Computed values

| formula | symmetry | case | functional | remark | result |
|---|---|---|---|---|---|
| 4H-SiC | P63mc | Ge on C's site, 4H polytype, hexagonal (h) C site, charge +1, 1 unpaired electron, no free-carrier scattering, 1e20 defects/cm³ | r2SCAN + T-matrix and Boltzmann transport | this method missed its lab check on dopants that give free carriers; the defect's scattering is probably a little low; leaves out scattering by the defect's spin or reorientation; rough, as its electronic state depends on the k-points | mean inverse phonon lifetime at 2 THz from defect-induced force-constant changes alone 0.67 ns⁻¹; mean inverse phonon lifetime at 3 THz from defect-induced force-constant changes alone 3.6 ns⁻¹; mean inverse phonon lifetime at 4 THz from defect-induced force-constant changes alone 13 ns⁻¹; mean inverse phonon lifetime at 6 THz from defect-induced force-constant changes alone 88 ns⁻¹; mean inverse phonon lifetime at 8 THz from defect-induced force-constant changes alone 210 ns⁻¹; mean inverse phonon lifetime at 12 THz from defect-induced force-constant changes alone 98 ns⁻¹ |
| baddeleyite (ZrO2) | - | boron-on-zirconium substitution, charge state -1, off-site B (interstitial–vacancy-like), free-carrier scattering neglected, defect concentration 1×10²⁰ cm⁻³ | HSE06 (partly with r2SCAN force constants) + T-matrix and Boltzmann transport | the same calculation in r2SCAN missed its lab check on dopants that give free carriers; the defect's scattering is probably a little low; the host's anharmonic force constants fit less well than usual | mean inverse phonon lifetime at 1.5 THz from defect-induced force-constant changes alone 7.4 ns⁻¹; mean inverse phonon lifetime at 2 THz from defect-induced force-constant changes alone 29 ns⁻¹; mean inverse phonon lifetime at 3 THz from defect-induced force-constant changes alone 140 ns⁻¹; mean inverse phonon lifetime at 4 THz from defect-induced force-constant changes alone 150 ns⁻¹; mean inverse phonon lifetime at 6 THz from defect-induced force-constant changes alone 160 ns⁻¹; mean inverse phonon lifetime at 8 THz from defect-induced force-constant changes alone 200 ns⁻¹ |
| diamond-cubic Ge | - | substitutional calcium, charge state -2, off-site Ca (interstitial–vacancy-like), free-carrier scattering neglected, defect concentration 1×10²⁰ cm⁻³ | r2SCAN + T-matrix and Boltzmann transport | this method missed its lab check on dopants that give free carriers | mean inverse phonon lifetime at 0.5 THz from defect-induced force-constant changes alone 0.24 ns⁻¹; mean inverse phonon lifetime at 1 THz from defect-induced force-constant changes alone 5.7 ns⁻¹; mean inverse phonon lifetime at 1.5 THz from defect-induced force-constant changes alone 140 ns⁻¹; mean inverse phonon lifetime at 2 THz from defect-induced force-constant changes alone 130 ns⁻¹; mean inverse phonon lifetime at 3 THz from defect-induced force-constant changes alone 100 ns⁻¹; mean inverse phonon lifetime at 4 THz from defect-induced force-constant changes alone 76 ns⁻¹ |
| wurtzite AlN | P63mc | Ge on Al's site, charge +1, no free-carrier scattering, 1e20 defects/cm³ | PBEsol (partly with r2SCAN force constants) + T-matrix and Boltzmann transport | the same calculation in r2SCAN missed its lab check on dopants that give free carriers; the defect's scattering is probably a little low | mean inverse phonon lifetime at 2 THz from defect-induced force-constant changes alone 0.021 ns⁻¹; mean inverse phonon lifetime at 3 THz from defect-induced force-constant changes alone 0.13 ns⁻¹; mean inverse phonon lifetime at 4 THz from defect-induced force-constant changes alone 0.39 ns⁻¹; mean inverse phonon lifetime at 6 THz from defect-induced force-constant changes alone 2.3 ns⁻¹; mean inverse phonon lifetime at 8 THz from defect-induced force-constant changes alone 8.7 ns⁻¹; mean inverse phonon lifetime at 12 THz from defect-induced force-constant changes alone 9.2 ns⁻¹ |
| C | Fd-3m | interstitial Fe, neutral, 2 unpaired electrons, 1e20 defects/cm³ | PBEsol (partly with r2SCAN force constants) + T-matrix and Boltzmann transport | the same calculation in r2SCAN missed its lab check; leaves out scattering by the defect's spin or reorientation; from a small supercell, whose images affect the defect strongly | mean inverse phonon lifetime at 4 THz from defect-induced force-constant changes alone 1.9 ns⁻¹; mean inverse phonon lifetime at 6 THz from defect-induced force-constant changes alone 13 ns⁻¹; mean inverse phonon lifetime at 8 THz from defect-induced force-constant changes alone 66 ns⁻¹; mean inverse phonon lifetime at 12 THz from defect-induced force-constant changes alone 270 ns⁻¹; mean inverse phonon lifetime at 16 THz from defect-induced force-constant changes alone 210 ns⁻¹; mean inverse phonon lifetime at 24 THz from defect-induced force-constant changes alone 190 ns⁻¹ |
| corundum (Al2O3) | - | phosphorus-on-aluminum substitution, off-centre P configuration, q = -2, n_def = 1 × 10^20 cm^-3, phonon–electron scattering omitted | HSE06 (partly with r2SCAN force constants) + T-matrix and Boltzmann transport | the same calculation in r2SCAN missed its lab check on dopants that give free carriers; the defect's scattering is probably a little low | mean inverse phonon lifetime at 2 THz from defect-induced force-constant changes alone 3.0 ns⁻¹; mean inverse phonon lifetime at 3 THz from defect-induced force-constant changes alone 48 ns⁻¹; mean inverse phonon lifetime at 4 THz from defect-induced force-constant changes alone 64 ns⁻¹; mean inverse phonon lifetime at 6 THz from defect-induced force-constant changes alone 330 ns⁻¹; mean inverse phonon lifetime at 8 THz from defect-induced force-constant changes alone 260 ns⁻¹; mean inverse phonon lifetime at 12 THz from defect-induced force-constant changes alone 240 ns⁻¹ |
| B4 ZnO | - | carbon-on-zinc substitution, off-centre C configuration, q = +2, n_def = 1 × 10^20 cm^-3, phonon–electron scattering omitted | r2SCAN + T-matrix and Boltzmann transport | this method missed its lab check on dopants that give free carriers; the defect's scattering is probably a little low; rough, as an atom is too loosely held to be harmonic | mean inverse phonon lifetime at 1.5 THz from defect-induced force-constant changes alone 120 ns⁻¹; mean inverse phonon lifetime at 2 THz from defect-induced force-constant changes alone 120 ns⁻¹; mean inverse phonon lifetime at 3 THz from defect-induced force-constant changes alone 120 ns⁻¹; mean inverse phonon lifetime at 4 THz from defect-induced force-constant changes alone 120 ns⁻¹ |
| ZB InP | - | yttrium-on-indium substitution, neutral, defect concentration 1 × 10²⁰ cm⁻³ | r2SCAN + T-matrix and Boltzmann transport | this method missed its lab check | mean inverse phonon lifetime at 0.5 THz from defect-induced force-constant changes alone 0.11 ns⁻¹; mean inverse phonon lifetime at 1 THz from defect-induced force-constant changes alone 2.8 ns⁻¹; mean inverse phonon lifetime at 1.5 THz from defect-induced force-constant changes alone 42 ns⁻¹; mean inverse phonon lifetime at 2 THz from defect-induced force-constant changes alone 41 ns⁻¹; mean inverse phonon lifetime at 3 THz from defect-induced force-constant changes alone 13 ns⁻¹ |
| zinc-blende AlAs | F-43m, No. 216 | silicon-on-arsenic substitution, 1E20 defects/cc, defect charge -1, free-carrier scattering off | PBEsol (partly with r2SCAN force constants) + T-matrix and Boltzmann transport | the same calculation in r2SCAN missed its lab check on dopants that give free carriers; the defect's scattering is probably a little low | mean inverse phonon lifetime at 0.5 THz from defect-induced force-constant changes alone 0.0026 ns⁻¹; mean inverse phonon lifetime at 1 THz from defect-induced force-constant changes alone 0.047 ns⁻¹; mean inverse phonon lifetime at 1.5 THz from defect-induced force-constant changes alone 0.29 ns⁻¹; mean inverse phonon lifetime at 2 THz from defect-induced force-constant changes alone 3.1 ns⁻¹; mean inverse phonon lifetime at 3 THz from defect-induced force-constant changes alone 19 ns⁻¹; mean inverse phonon lifetime at 4 THz from defect-induced force-constant changes alone 16 ns⁻¹ |
| diamond cubic Si | Fd-3m, No. 227 | fluorine interstitial, 1E20 defects/cc, defect charge -1, free-carrier scattering off | HSE06 (partly with r2SCAN force constants) + T-matrix and Boltzmann transport | the same calculation in r2SCAN missed its lab check on dopants that give free carriers | mean inverse phonon lifetime at 1 THz from defect-induced force-constant changes alone 0.029 ns⁻¹; mean inverse phonon lifetime at 1.5 THz from defect-induced force-constant changes alone 0.17 ns⁻¹; mean inverse phonon lifetime at 2 THz from defect-induced force-constant changes alone 0.78 ns⁻¹; mean inverse phonon lifetime at 3 THz from defect-induced force-constant changes alone 100 ns⁻¹; mean inverse phonon lifetime at 4 THz from defect-induced force-constant changes alone 110 ns⁻¹; mean inverse phonon lifetime at 6 THz from defect-induced force-constant changes alone 55 ns⁻¹ |
| beta-Ga2O3 | - | cobalt-on-gallium substitution, oct. Ga site, uncharged, defect conc. 1E20/cm³ | PBEsol (partly with r2SCAN force constants) + T-matrix and Boltzmann transport | the same calculation in r2SCAN missed its lab check; the longest shear waves are probably too slow | mean inverse phonon lifetime at 1 THz from defect-induced force-constant changes alone 0.083 ns⁻¹ |